Simulation summary

| compound | symmetry | functional | unsigned quadrupole coupling constant (QCC) of Ni [MHz] | highest nuclear quadrupole resonance frequency of nickel [MHz] | silicon electric field gradient (V_zz) [×10²¹ V/m²] | Si quadrupolar asymmetry parameter η_Q |
|---|---|---|---|---|---|---|
| Sc2Ni2Si | Immm | DFT (r2SCAN) | 19.8 | 9.88 | 2.65 | 0.79 |